low-density amorphous structure of InGaZnO₄ at 4.75 grams per cubic centimetre, O atom (neighbours Ga at 1.84 Å (which has 4 O), In at 2.10 Å (4 O), In at 2.15 Å (6 O); 2.65 Å from the defect) at an O vacancy (charge 0; the missing O was bonded to 1 In, 1 Ga and 2 Zn; nearest metals Zn at 2.1 Å, Ga at 2.2 Å, In at 2.3 Å, Zn at 2.4 Å and Zn at 3.0 Å) | HSE06 on r2SCAN geometries (remark: such values missed their lab check; a learned potential made the glass) | ¹⁷O quadrupolar coupling constant C_Q: 5.15 MHz | η_Q: 0.24
single H trapped at an O vacancy in amorphous In–Zn–O with an In:Zn cation ratio of 1:3, q = +1, H–Zn = 1.67 and 1.68 Å, nearest O at 2.88 Å from H | r²SCAN (remark: a learned potential made the glass; this method's wavenumbers just missed their lab check) | maximum harmonic vibrational wavenumber of H: 1481 cm^-1 | net Bader charge of H: -0.44 e
the gas-phase dissociative electron attachment e⁻ + GeMe2(NMe2) → GeMe(NMe2)⁻ + CH3 | B2GP-PLYP-D3(BJ)//ωB97X-D3(BJ) (remark: not checked against measurements) | thermochemical threshold at 0 K: 1.40 eV
4H-silicon carbide, Ni-for-Si substitution (Ni_{Si}), h configuration on the Si sublattice, M(q = +1) = 1 μ_B, M(q = 0) = 2 μ_B | DD-r2SCAN | charge-state transition level (+/0) referenced to the VBM: 0.52 eV | charge-state transition level (+/0) under the CBM: 2.98 eV
alpha-tellurium dioxide in No. 92, P-for-O substitution (P_{O}) | r2SCAN with HSE06 band edges (remark: an unsure finite-size correction; the host's gap may be too narrow; the carriers probably lie mostly on the host's atoms; this method missed its lab check) | charge-state transition level (5+/4+) referenced to the VBM: 2.13 eV | charge-state transition level (5+/4+) under the CBM: 2.04 eV
single O₂ molecule in an interstitial position in amorphous 2:1 In-Ga oxide, at the edge of a void, where it stays an S = 1 O₂ molecule at net charge 0, neither O attached to a metal atom | HSE (remark: a learned potential made the glass; not checked against measurements, and a related check on crystals missed; one site in one model) | charge-state transition level (0/2−) under the CBM: 0.05 eV | charge-state transition level (0/−) under the CBM: 0.42 eV | charge-state transition level (−/2−) under the CBM: -0.32 eV
amorphous InGaZnO_x (In/Ga/Zn molar ratio 1/2/1), Zn atom (bonded to 4 O; 3.59 Å from the defect) at an O vacancy (charge 0; the missing O was bonded to 3 Ga; nearest metals Ga at 1.6 Å, Ga at 1.6 Å, Ga at 2.4 Å, Ga at 3.2 Å and Zn at 3.4 Å) | HSE06 on r2SCAN geometries (remark: such values missed their lab check; a learned potential made the glass) | nuclear quadrupole coupling constant C_Q of ⁶⁷Zn: 12.2 MHz
nickel monosilicide (NiSi) in No. 62, Cr-for-Ni substitution (Cr_{Ni}) | RPBE (remark: it's magnetic in only some functionals) | Cr defect site moment along the supercell's total magnetic moment: 1.14 μ_B
gas-phase reaction Si2Cl6 → 2 SiCl3 | a collision-limit estimate on r2SCAN-D4//PBE0-D3(BJ) with Lindemann falloff (remark: not checked against measurements) | common logarithm of an upper bound to k in s⁻¹ at 300 °C, N₂ bath gas at 100 Pa: -6.7
PZT 50/50 (Pb₂ZrTiO₆) in No. 160, Mo-for-Ti substitution (Mo_{Ti}) | r²SCAN (remark: the spin is unsure) | on-site magnetic moment of Mo in the -1 charge state, integrated over the PAW sphere: 2.31 μ_B
Cl substituting for Ni at the metastable form of the coincidence interface of Si-terminated NiSi2(111) with O-terminated α-quartz SiO2(0001), solute on an Ni site, 0.7 Å from the interface, 0.88 nm²/solute, 7:4 matched surface cells, rotated 19.1°, SiO₂ strained by 2.4%/2.4% | r²SCAN (remark: not checked against measurements; an idealized interface, with no sites tried inside the SiO2; the partner has distorted; the clean interface may be only metastable; a lower, rearranged form isn't counted; the solute relaxes over 1 Å off that site) | energy change on moving the solute from a substitutional site in bulk NiSi₂ to the segregation site: -4.63 eV
amorphous In-Zn mixed oxide with a molar In-to-Zn ratio of 2:1, O atom (bonded to 1 In and 3 Zn; 2.49 Å from the defect) at an O vacancy (charge +2; the missing O was bonded to 1 In and 3 Zn; nearest metals Zn at 2.0 Å, Zn at 2.0 Å, Zn at 2.3 Å, In at 2.7 Å and In at 3.3 Å) | HSE06 on r2SCAN geometries (remark: such values missed their lab check; a learned potential made the glass) | ¹⁷O quadrupolar coupling constant C_Q: 2.56 MHz
Si in Fd-3m, interstitial Mg at the 30° Shockley partial, Burgers vector 1/6⟨112⟩, line along ⟨110⟩, glide plane (111), core structure: glide set, with its core atoms paired along the line, one defect per 15.4 Å of line | r²SCAN (remark: this method missed its lab check) | segregation energy from the bulk (charge state +2) to the dislocation core (charge state +1), Fermi level at mid-gap, sign chosen so that positive means attraction: 1.08 eV | E_b to the dislocation (q = +2, E_b > 0 attractive): 0.98 eV | E_b to the dislocation (q = +1, E_b > 0 attractive): 1.27 eV
bare (110) face of tungsten, tris(dimethylamino)(methyl)silane adsorbed, 1.13 nm² surface unit cell, gas-phase pressure of 10 Pa | transition-state theory on r2SCAN+rVV10 | log10 of the equilibrium fractional coverage of the molecular (non-dissociated) precursor state at 250 °C, ignoring its reactions: -0.1
H-covered Si(001)-2×1, reaction SiHCl(g) + H* → SiH2Cl* (insertion in a surface bond) at a surface Ge atom next to Si, surface cell area 2.36 nm² | HSE06-D3(BJ)//r2SCAN+rVV10 (remark: not checked against measurements) | precursor-state adsorption energy before reaction (negative = bound): -1.08 eV | ΔE_rxn from the separated reactants to the product: -2.75 eV
TiN(111), with a full layer of O in the places of the next N, after adsorbing 6.5 Cl per nm², 0.93 nm² cell | r2SCAN+rVV10 (remark: a rebuilt layer, which a real surface needn't reach; from a provisional projection) | average ICOHP per intact Ti–O backbond prior to modification, for raised surface Ti coordinated to 1 added Cl: -4.21 eV | ⟨ICOHP⟩ of intact Ti–O back bonds after modification (lifted surface Ti carrying 1 added Cl): -5.64 eV
wurtzite aluminum nitride in No. 186, Ge–Si complex (Ge_{Al}–Si_{Al}), lowest formation energy configuration for each q | DD-r2SCAN (remark: not checked against measurements) | lowest principal elastic dipole moment at charge 0 (positive sign: defect expands the lattice): 0.3 eV | intermediate principal elastic dipole component, charge 0 (sign convention: positive = expansive): 1.0 eV | maximum eigenvalue of the elastic dipole tensor P_ij for q = 0 (positive = expansive): 16.6 eV
clean CoSi₂(111) with the surface stacking sequence Si/Co/Si, C atom (in C2H5; bonded to 3 H and C) of reacted ZnEt2 (split into C2H5Zn (on Co and Si) and C2H5 (on Si)), surface coverage 0.91 nm⁻² | PBEsol ΔSCF on r2SCAN+rVV10 geometries (remark: not checked against measurements; other products may be lower) | C 1s binding energy shift relative to C bonded to 3 H and C in gas-phase diethylzinc, after adding the work function of the adsorbate-free surface: -1.30 eV
the gas-phase ion-pair formation e⁻ + MoCp2F → MoCp2⁺ + F⁻ + e⁻ | PBE0-D3(BJ)//ωB97X-D3(BJ) (remark: not checked against measurements) | thermochemical threshold at 0 K: 6.93 eV
rhodium aluminide (RhAl) in No. 221, glide by [001] on the (100) slip plane | RPBE on r2SCAN geometries (remark: not checked against measurements) | unstable stacking fault energy γ_usf with relaxation only normal to the slip plane: 1410 mJ/m²
gas-phase abstraction Pt(MeCp)(CH3)3 + H → Pt(MeCp)(CH2)(CH3)2 + H2 | r2SCAN-D4//ωB97X-D3(BJ) (remark: the same calculation in ωB97M-V missed its lab check on activation energies) | enthalpy barrier at 298 K with respect to the free reactants on the doublet potential energy surface: -3.1 kJ/mol
CF2 adsorbed on bare Al(111), coverage 0.91 per nm², intact | rev-vdW-DF2 (remark: the same calculation in r2SCAN+rVV10 missed its lab check; at best metastable, as a reacted form is lower in r2SCAN+rVV10) | adsorption energy, negative when adsorption is favourable: -1.73 eV
reaction CH2C(C)CH2* → CH2C(C)CH* + H* on Al-terminated RuAl(100) precovered with 1.9 tmm per nm², 1.07 nm² cell, tmm: trimethylenemethane | rev-vdW-DF2 (remark: not checked against measurements) | reaction energy relative to isolated adsorbed species, without coadsorbate interactions: 1.37 eV
the reaction Ir(CH3C(O)CHC(CH2)O)* → Ir* + CH3C(O)CHC(CH2)O* on Si-terminated IrSi(011) (axes b < a < c) | RPBE//rev-vdW-DF2 (remark: the surface itself rearranges; the barrier may be too low, as DFT didn't follow the whole path; DFT didn't follow the whole path) | activation energy (E_a) relative to the adsorbed reactant state: 0.85 eV
initially clean Ge(100)-p(2×2) with buckled dimers after adsorption of 1.6 Cl atoms per nm², removal of one surface atom as GeCl2(g), surface unit cell of 1.28 nm² | rev-vdW-DF2//r2SCAN+rVV10 (remark: not checked against measurements; an upper bound) | removal energy at the easiest site found, with any ligands taken from the surface: 2.89 eV
a-HfO₂ (6.7 OH/nm²), reaction MoCl5 → MoCl4* + Cl* at a full inhibitor layer of (dimethylamino)trimethylsilane (bound by SiMe3(NMe2) + H* → SiC3H9* + C2H7N; 2.5 per nm²), less one molecule per cell,, 1.19 nm² surface unit cell, gas-phase pressure of 10 Pa | transition-state theory on rev-vdW-DF2//r2SCAN+rVV10 (remark: not checked against measurements; one patch of a glass that a learned potential made; the product can fall back, so it assumes a further step that takes 1 s; with estimated vibrations) | log10(net TOF / s⁻¹) at 250 °C, without competing reactions: -9.2 | log10(net TOF / s⁻¹) at 400 °C, without competing reactions: -8.7 | log10(net TOF / s⁻¹) at 550 °C, without competing reactions: -9.6
gaseous C2F3, name: trifluorovinyl radical | ωB97M-V without VV10//ωB97X-D3(BJ) (remark: not checked against measurements) | mean electronic polarisability at zero frequency: 4.20 Å^3
free-standing ZrO₂ slab (parent phase: polar orthorhombic Pca21, orientation: (111), cation layers: 2), polar axis along c, 4 H₂O adsorbed on each surface per 46 Å² cell | r2SCAN+rVV10 (remark: the same calculation in HSE06 missed its lab check; some molecules are loosely bound and turn easily; sensitive to the arrangement of H; the k-mesh can miss a band edge) | bulk-based ionization potential (IP) of the positive polar face: 5.78 eV | IE from the bulk valence band edge (P⁻ face): 6.08 eV
molybdenum disilicide (MoSi₂) in No. 139, C11b structure, uniaxial strain perpendicular to (001), in-plane lattice parameters fixed | r²SCAN (remark: not checked against measurements; approximate; only a few wavevectors were tested) | critical true stress σ_c (phonon instability occurs first): 34.1 GPa | engineering strain at which the crystal first becomes unstable in tension: 10.9 %
β-Si₃N₄(0001) with NH₂ and NH coverages of 6.0 and 6.0 nm⁻², etch step (*N)2(*NH)SiH + HF(g) + H2O(g) → (*N)2SiHF···*NH2 + H2O(g) (HF adding across the Si-N back bond (to *NH), with H2O as the proton's relay), 1.50 nm² supercell | HSE06-D3(BJ)//r2SCAN+rVV10 | calculated thin-slab bandgap (before the etch step, surface states included): 4.23 eV | highest occupied level of the slab relative to the vacuum level before reaction: -4.96 eV | E_LUMO − E_vac of the slab before reaction: -0.73 eV | calculated electronic band gap of the thin slab in the transition structure, with surface states included: 4.77 eV | calculated thin-slab E_gap incl. surface states after reaction and desorption of any volatile product: 4.30 eV | highest occupied energy level of the slab relative to vacuum after the reaction step and removal of any gaseous product: -5.07 eV
dimolybdenum carbide (Mo₂C) in No. 60, Ru diffusing by the vacancy mechanism, replacing molybdenum, paired with a molybdenum vacancy, with a < c < b | r²SCAN | net atomic charge of Ru from Bader analysis, lowest-energy state: 0.09 e | m_Ru, lowest-energy state: 0.0 μ_B | ground-state relaxation volume: -5.9 Å^3 | shortest Ru-C distance in the lowest-energy state: 2.06 Å
Ru(0001) (bare) versus the hydroxylated monoclinic ZrO₂(1̄11) surface (4.5 bridging OH groups per nm²), initial uptake of tricarbonyl(trimethylenemethane)ruthenium after the inhibitor acetic acid (100 Pa; a full layer wherever it stays), precursor supplied at 10 Pa | transition-state theory on optB88-vdW//r2SCAN+rVV10 (no better than guessing on published processes) (remark: r2SCAN+rVV10 missed its lab check on sticking probabilities; first steps on ideal surfaces, not a film's selectivity; this approach missed its lab check on selectivity; uptake on Ru(0001) is rough; uptake on ZrO2 may be too low) | base-10 logarithm of the uptake rate on Ru(0001) relative to ZrO₂ at 150 °C: -7.2 | base-10 logarithm of the uptake rate on Ru(0001) relative to ZrO₂ at 250 °C: -5.9 | base-10 logarithm of the uptake rate on Ru(0001) relative to ZrO₂ at 350 °C: -5.0